Formula	Symmetry	Functional	D(EF) [per eV per atom]
La2NiRh3Si4	P-4m2	DFT-r2SCAN	0.67
MnRuRhSb	F-43m	DFT-r2SCAN	0.36
Ba4Bi5As2	P2/m	r2SCAN+rVV10	0.38
CaYAuSi3	Fmmm	DFT-r2SCAN	0.37
LaYAl4	F-43m	DFT-r2SCAN	0.81
Sc6AuAl5	Cmmm	DFT-r2SCAN	0.52
Sr4AlBi4	P42/nmc	r2SCAN+rVV10	0.49
PdAsS	Pca21	DFT-r2SCAN	0.53
UFe2Al10	Cmcm	DFT-r2SCAN	0.45
Hf3RuIr2	Cmmm	DFT-r2SCAN	0.58
Pd8Au2In	C2/m	DFT-r2SCAN	0.80
Ti5MoGa2	P-4m2	DFT-r2SCAN	0.93
PdAuSb	I4mm	DFT-r2SCAN	0.35
CePt2Al2	P4/nmm	DFT-r2SCAN	0.78
SrIrInSn	R3m	DFT-r2SCAN	0.46
Ca3Cu2Ge2P4	P-3m1	r2SCAN+rVV10	0.086
Y2PdCuGa4	Amm2	DFT-r2SCAN	0.26
Y2Zn	Pnma	DFT-r2SCAN	0.32
Mn5Ir	C2/m	DFT-r2SCAN	0.60
KIrO3	Pn-3	DFT-r2SCAN	0.29
Mn5Pd4Pt	Pmmm	DFT-r2SCAN	0.11
Y4GeSe2S	P2/m	DFT-r2SCAN	0.32
HfPdIn	P-62m	DFT-r2SCAN	0.37
Ba3CaMg8	R3m	DFT-r2SCAN	0.99